Computed values

| Crystal | System | Method | Remark | Mean reaction energy (from zero up to this coverage) [eV] | Mean reaction energy (from 5.8 per nm² up to this coverage) [eV] |
|---|---|---|---|---|---|
| β-Ga2O3(010) prehydroxylated to 5.8 terminal and 5.8 bridging OH per nm² and then modified by exchanging 8.7 OH per nm² for F | reaction OH(surface) + HF(g) → F(surface) + H2O(g), A = 1.37 nm² per surface cell | RPBE//r²SCAN+rVV10 | not checked against measurements; a rebuilt layer, which a real surface needn't reach | -0.30 | -0.16 |